Crystal; Space group; Method; Average volume per atom [A^3/atom]
Lu17Ga18HfO53N; P3m1; r²SCAN; 11.9